Simulation summary

[DFT-LDA] trigonal VSnS2Se2 (P-3m1, trigonal), Bi_Sn defect, 1 in 4: density of states within about 0.4 eV of the Fermi energy = 0.504 states/eV per atom, spin polarization near E_F = 45.69 %, total magnetization of the cell = 3.719 Bohr magnetons, maximum spin magnetic moment on a single atom = 0.994 Bohr magnetons
[MS-PBEl] orthorhombic MgSc3Pt2 (Pmc21, orthorhombic), neutral Mg_Pt defect (next to 4 Mg and 5 Sc), 24-atom cell: density of states within about 0.4 eV of the Fermi energy = 0.763 states/eV per atom
[OFR2] tetragonal SrPt2Cd4 (P42/mnm, tetragonal), Ir_Pt defect, 1 in 8: density of states within about 0.4 eV of the Fermi energy = 0.378 states/eV per atom
[MVS] Hf2MoN3 (P-6m2), O substituting for N (site 3 of 3), 1 in 24: density of states within about 0.4 eV of the Fermi energy = 0.504 states/eV per atom
[r²SCAN+D3(BJ)] cubic PtPS (P213, cubic): density of states within about 0.4 eV of the Fermi energy = 0.469 states/eV per atom
[HSEsol] hexagonal LaV6Sn6 (P6/mmm, hexagonal): density of states within about 0.4 eV of the Fermi energy = 0.371 states/eV per atom
[r²SCAN+SOC] tetragonal Ru2AlSi (P4/mmm, tetragonal), Ir_Ru defect, 1 in 16: density of states within about 0.4 eV of the Fermi energy = 0.347 states/eV per atom
[r²SCAN+SOC] Ta4AlS8 (F-43m), Br substituting for S (3-fold site), 3.12% Br (remark: doubtful: the cells may differ in a second way, such as a distortion that only some of them made, so their differences needn't come from the stated change): density of states within about 0.4 eV of the Fermi energy = 0.281 states/eV per atom
[r2SCAN meta-GGA] cubic AgSbH6 (Fm-3m, cubic): density of states within about 0.4 eV of the Fermi energy = 0.127 states/eV per atom
[v2-sregTM] TiSnTaS6 (Cm), neutral S vacancy (next to 1 Ta and 2 Ti), 27-atom cell: density of states within about 0.4 eV of the Fermi energy = 0.387 states/eV per atom
[DFT-LDA] tetragonal MgV2O4 (I41/amd, tetragonal), Au_Mg defect, 1 in 4 (remark: not the ground state): density of states within about 0.4 eV of the Fermi energy = 0.688 states/eV per atom, spin polarization near E_F = 75.37 %, total magnetization of the cell = 14.32 Bohr magnetons, maximum spin magnetic moment on a single atom = 1.705 Bohr magnetons
[r2SCAN meta-GGA] orthorhombic MgPd7Te2 (Fmmm, orthorhombic), S_Te defect, 1 in 6: density of states within about 0.4 eV of the Fermi energy = 0.474 states/eV per atom